We ran r2SCAN on HSE06 geometries on W(i) in 4H-SiC (4H polytype, charge +3, spin 1/2, about Cs symmetry, nucleus: Si with 4 C at 1.77 to 2.04 Å and 1 W at 2.33 Å, 2.33 Å from the atom with the most spin, mean of 2 alike) (remark: the isotropic part lacks core polarization) and found that its ²⁹Si Fermi contact term is 14.6 MHz and its ²⁹Si anisotropic hyperfine parameter b (with A∥ = a + 2b) is -1.93 MHz.
We ran DD-PBE0 on HSE06 geometries on the Zn(Si)–As(Si) pair in Si (charge 0, spin 1/2, about Cs symmetry, nucleus: Si with 1 Zn at 2.34 Å and 3 Si at 2.34 Å, 3.96 Å from the atom with the most spin) (remark: rough, as it's sensitive to the k-mesh; the isotropic part lacks core polarization) and found that its ²⁹Si Fermi contact term is 8.35 MHz and its ²⁹Si anisotropic hyperfine parameter b (with A∥ = a + 2b) is -1.21 MHz.
When Y(Si) in beta-Si3N4 (charge 0, spin 1/2, about Cs symmetry, nucleus: Si with 4 N at 1.73 to 1.75 Å, 3.32 Å from the atom with the most spin, mean of 4 alike) is calculated with DD-PBE0 on HSE06 geometries (remark: the isotropic part lacks core polarization), the ²⁹Si Fermi contact term is 4.19 MHz and the ²⁹Si anisotropic hyperfine parameter b (with A∥ = a + 2b) is -0.51 MHz.
When the V(Si)–F(O) pair in low quartz (SiO2) (charge -2, spin 1/2, about C1 symmetry, nucleus: Si with 4 O at 1.60 to 1.65 Å, 1.6 Å from the atom with the most spin) is calculated with DD-PBE0 on HSE06 geometries (remark: HSE06, which gave the structure, may spread the hole too far; the isotropic part lacks core polarization), the ²⁹Si Fermi contact term is 40.3 MHz and the ²⁹Si anisotropic hyperfine parameter b (with A∥ = a + 2b) is -1.71 MHz.
When the H(i)–V(Si) pair in zinc-blende SiGe (an ordered alloy, charge -1, spin 1, about C3v symmetry, nucleus: Si with 4 Ge at 2.40 to 2.41 Å, 6.19 Å from the atom with the most spin, mean of 6 alike) is calculated with hybrid DFT (HSE06) (remark: the isotropic part lacks core polarization), the ²⁹Si Fermi contact term is -4.93 MHz and the ²⁹Si anisotropic hyperfine parameter b (with A∥ = a + 2b) is -1.11 MHz.